{"compound": "MnB2O4", "space_group": "#7", "system": "double counting: following, kelvin: 600", "method": "PBEsol+DMFT at 600 K", "proportion of states on the magnetic ions at the poorer edge of the DMFT band gap, defined as 0 if the gap is absent or set by a broad band [%]": 65, "mean long-time local moment on manganese in dynamical mean-field theory [μB]": 4.9}
{"compound": "LiCo2", "space_group": "#227", "method": "PBE", "max. atomic moment [μB]": 1.69, "μ_0M_s [T]": 0.96, "abs(P(EF)) [%]": 65, "energy advantage of parallel spin alignment over the best alternative arrangement [meV per magnetic atom]": 109}
{"compound": "NaGa4", "space_group": "#139", "method": "r²SCAN", "computed bandgap [eV]": 0.00}
{"compound": "SrCoO3", "space_group": "P63/mmc", "method": "r2SCAN+U", "formation energy [eV/atom]": -1.93}
{"compound": "Ba3In2O5Cl2", "space_group": "#139", "method": "HSE06", "computed bandgap [eV]": 3.01}
{"compound": "Sr3Mn2Sb2Te2", "space_group": "#160", "method": "r²SCAN", "theoretical density [g/cc]": 4.93, "E_hull (compound itself excluded from the hull) [meV per atom]": 41, "cohesive energy per atom [eV/atom]": 3.63}
{"compound": "KMnSbO4", "space_group": "P4/nmm", "method": "r2SCAN+U", "theoretical density [g/cc]": 4.81, "E_hull (compound itself excluded from the hull) [meV per atom]": 84}
{"compound": "Ba3Mn4As2P4", "space_group": "Pmm2", "method": "r²SCAN", "volume per atom [Å^3/atom]": 23.2}
{"compound": "KVO3", "space_group": "#148", "method": "r²SCAN", "theoretical density [g/cc]": 2.50, "E_hull (compound itself excluded from the hull) [meV per atom]": 27, "cohesive energy per atom [eV/atom]": 5.32, "experimental value": "KVO3 (orthorhombic, Pbcm): density = 2.848 g/cm³ (calculated from measured cell, X-ray density)"}
{"compound": "KNiO2", "space_group": "#122", "method": "r2SCAN+U", "computed smallest direct gap [eV]": 1.89}
{"compound": "CoMnS2", "space_group": "#31", "method": "r²SCAN", "computed bandgap [eV]": 1.05}
{"compound": "Na5Zr2S3", "space_group": "P-6m2", "method": "r²SCAN", "magnetic moment [μB per atom]": 0.05}